First-principles data

With PBEsol ΔSCF on r²SCAN+rVV10 geometries, we obtain for a surface Zn atom (bonded to 3 O, and to O of the adsorbate; 1.8 Å below the adsorbate-free surface's top heavy atom) beside intact adsorbed dicobalt hexacarbonyl tert-butylacetylene on bare, unpassivated amorphous InGaZnO4 (surface coverage 0.86 nm⁻²) (remark: its lab check passed, but had no case like this; one small patch, and a learned potential made the glass; its calibration, in a metal, may not carry over) a core-level Zn 2p3/2 binding energy (from the vacuum level of the adsorbate-free surface, calibrated to one measured line) of 1027.58 eV.
Calculations on an O atom (bonded to C, and to Hf of the surface) of intact adsorbed hexafluoroacetylacetone (enol) on hydroxylated (-111) surface of monoclinic HfO2 with 2.3 terminal and 2.3 bridging OH groups per nm² (surface coverage 0.76 nm⁻²) with HSE06 ΔSCF on r²SCAN+rVV10 geometries (remark: its lab check passed, but had no case like this; at best metastable, as a reacted form is lower; a bond of the surface opens) yield a core-level O 1s binding energy (from the vacuum level of the adsorbate-free surface, calibrated to one measured line) of 536.75 eV and a core-level O 1s binding-energy shift (relative to the substrate's own line) of 1.55 eV.